Compound; Symmetry; System; Functional; Remark; Result
LiY3Mg2; P4/mmm, no. 123; -; rMS-RPBEl; -; density of states within about 0.2 eV of the Fermi level 1.183 states/eV per atom
Zr4RuPd; P4/mmm; -; r2SCAN meta-GGA; -; "lattice constant a 3.295 Å; lattice constant c 10.78 Å; density 8.118 g/cm³; mean distance to the nearest neighbour 2.865 Å"
Ru4Y2Ge2AsP; Amm2, no. 38; -; HSE06 hybrid DFT; -; "transverse speed of sound in a polycrystal 3.351 km/s; elastic Debye temperature 432.5 K"
Ca4RbKCs2Sb4; I4mm, no. 107; -; PET-OMat-S (machine-learned potential); -; "transverse speed of sound in a polycrystal 1.585 km/s; elastic Debye temperature 150.8 K"
Au5Ag; Cmmm; +1% uniaxial strain along [010], other dimensions held; DFT (PBEsol); -; lowest optical phonon at the zone centre (negative if imaginary) 63.56 cm⁻¹
OsBeGe; I4mm, no. 107; at the lattice parameters of BeOsSi; LAK; -; calculated smallest direct gap 1.824 eV
4H-ZnS; -; +2.4% axial strain in the [11-20] direction; AM05; -; "energy relative to the unstrained cell 3.149 meV/atom; uniaxial stress, positive in tension 2.206 GPa"
AlTa; P6_3/mmc, no. 194; -; DFT (PBEsol); -; volume 16.8 Å³/atom
Bi2Te5; Fdd2; -; DFT (PBEsol); -; lowest optical phonon at the zone centre (negative if imaginary) 18.27 cm⁻¹
CoIrYSi2; I-4m2, no. 119; at the lattice parameters of CaIrCoSi2; HSE06 hybrid DFT; -; density of states within about 0.2 eV of the Fermi level 0.232 states/eV per atom
La2PSe; P4/mmm, no. 123; -; DFT (PBEsol); -; "lowest optical phonon at the zone centre (negative if imaginary) 82.08 cm⁻¹; resistivity from phonons at 300 K (in the basal plane) 17.98 μΩ cm; resistivity from phonons at 300 K (along c) 18.08 μΩ cm; electron-phonon coupling constant λ 0.236; electrons' mean free path at 300 K 11.05 nm"
Ba2AlTaO6; Fm-3m; at 8 GPa; HSE06+BSE; -; "binding energy of the lowest direct exciton 0.728 eV; refractive index at 589 nm with excitons 2.206"
VWGe2Si2; Cm, no. 8; -; r2SCAN meta-GGA; -; phonon-limited resistivity at 300 K 18.6 μΩ cm
CuAg7; Fmmm, no. 69; -; PET-OMAD-S (machine-learned potential); -; "shear modulus (Hill average) 37.08 GPa; Young's modulus (Hill average) 100.6 GPa; Poisson's ratio (Hill average) 0.356; longitudinal speed of sound in a polycrystal 3.952 km/s; transverse speed of sound in a polycrystal 1.869 km/s; elastic Debye temperature 248.4 K"
Sn2MgP2; Cmc2_1, no. 36; -; r2SCAN meta-GGA; -; lowest optical phonon at the zone centre (negative if imaginary) 49.11 cm⁻¹
Na2Al2S3Se; C2; -; r2SCAN meta-GGA; -; "lowest optical phonon at the zone centre (negative if imaginary) 84.50 cm⁻¹; mean electronic relative permittivity 3.901; long-wavelength refractive index (mean over directions) 1.975"
Cu2TlCsCl4; I222, no. 23; -; r2SCAN meta-GGA; -; hole mass (harmonic mean over directions) 2.193 m_e
Rh2MgB2; I4/mmm, no. 139; at the lattice parameters of MgCo2B2; DFT-LDA; -; density of states within about 0.2 eV of the Fermi level 0.197 states/eV per atom
Sc3YC2; R-3m, no. 166; -; PET-MAD-S 1.6 (machine-learned potential); -; "elastic constant C11 135.3 GPa; elastic constant C12 47.23 GPa; elastic constant C13 11.96 GPa; elastic constant C33 82.04 GPa; elastic constant C44 -11.62 GPa; highest zone-centre vibration of the computed cell 527.9 cm⁻¹"
PbSnMgAs2; Cm, no. 8; -; HSE12s; -; "density of states within about 0.4 eV of the Fermi level 0.209 states/eV per atom; energy of mixing from MgSn2As2 and MgPb2As2 in the R-3m structure 3.714 meV/atom"
H8PNF2; F-43m, no. 216; -; r2SCAN meta-GGA; -; "mean electronic relative permittivity 2.698; long-wavelength refractive index (mean over directions) 1.643; birefringence (extraordinary less ordinary index) 0.000"
Ga2LiSc; R-3m, no. 166; -; PET-MAD-S 1.6 (machine-learned potential); -; volume 17.6 Å³/atom
Ga5P3Sb2; R3m, no. 160; +1.6% axial strain in the [11-20] direction; DFT (PBEsol); without LO-TO splitting; highest zone-center phonon frequency 353 cm-1
Na4ZnAs2; R-3m; -2.4% biaxial strain in the (0001) plane; HSE06 hybrid DFT; -; volume 26.1 Å³/atom
AlGe2Sb; I-42d, no. 122; -; optB88-vdW; doubtful: it includes the strain energy of another functional's geometry; formation energy -0.01 eV/atom
InHgBi2As2; Pm; -; PET-OMat-S (machine-learned potential); -; formation energy 0.06 eV/atom
Zr3Hf; Pmm2, no. 25; -; PET-OMAD-S (machine-learned potential); without LO-TO splitting; highest zone-center phonon frequency 166 cm-1
PtV7; I4/mmm, no. 139; -; HSE06 hybrid DFT; -; bulk modulus 232 GPa
TiPtS3Se; P3m1; -; HSE06+D3(BJ); -; "density of states within about 0.2 eV of the Fermi level 0.374 states/eV per atom; spin polarisation near the Fermi level 65.01 %; largest spin moment on one atom 0.220 μB"
Zn2CdRbKSe4; Cm, no. 8; -; r2SCAN meta-GGA; doubtful; hole mass (harmonic mean over directions) 0.767 m_e
Rh9TaZr2; P-3m1, no. 164; -; r²SCAN+SOC; -; "density of states within about 0.4 eV of the Fermi level 0.740 states/eV per atom; energy of mixing from TaRh3 and ZrRh3 in the Pm-3m structure -3.904 meV/atom"
HgCd2MgS4; Pm, no. 6; uniaxial ε_[001] = +2.4%, ε_⊥ = 0; r2SCAN meta-GGA; -; "lowest optical phonon at the zone centre (negative if imaginary) 29.70 cm⁻¹; mean electronic relative permittivity 5.492; long-wavelength refractive index (mean over directions) 2.344"